DFT results

When an O atom (bonded to 1 In and 2 Zn; 2.84 Å from the defect) at an O vacancy holding two H (charge +2; as one H on metal and a hydroxyl; the missing O was bonded to 1 Ga and 2 Zn; nearest metals Ga at 1.8 Å, Zn at 2.5 Å, Zn at 2.8 Å, In at 3.1 Å and Ga at 3.7 Å) in low-density amorphous structure of InGaZnO4 at 4.75 grams per cubic centimetre is calculated with LAK on r2SCAN geometries (remark: such values missed their lab check; a learned potential made the glass), the ¹⁷O NMR quadrupolar coupling parameter C_Q is 4.65 MHz.